Computed values

formula & system & functional & remark & bond length O-Si [Å] & hydrogen-bond length from H to its acceptor (accepted from O) [Å] & hydrogen-bond length from H to its acceptor (accepted from N) [Å] \\
\hline
amorphous SiO2 with 4.1 OH per nm² & surface O atom (bonded to Si; accepting an H bond from N, accepting an H bond from O; 0.4 Å below the adsorbate-free surface's top heavy atom) beside reacted Zr(NEtMe)4 (turned into C12H34N4Zr (with H2 from the slab, on O)), coverage 0.69 per nm² & r²SCAN+rVV10 & one small patch, and a learned potential made the glass; the surface is metastable, as it has a lower form; other products may be lower & 1.57 & 1.55 & 1.70 \\